First-principles data

## amorphous indium gallium oxide with an atomic In:Ga ratio of 1:5, Ga atom (bonded to 5 O; 3.17 Å from the defect) at an O vacancy holding one H (charge -1; as H on metal; the missing O was bonded to 1 In and 2 Ga; nearest metals Ga at 1.6 Å, In at 1.7 Å, Ga at 2.2 Å, Ga at 3.3 Å and In at 3.4 Å)
HSE06 on r2SCAN geometries results
remark: such values missed their lab check; a learned potential made the glass; metals trap two of the electrons, and in HSE06 such forms are almost never as stable as charge +1; includes a lasting rearrangement of the glass
⁷¹Ga quadrupole coupling C_Q (eQV_zz/h): 10.1 MHz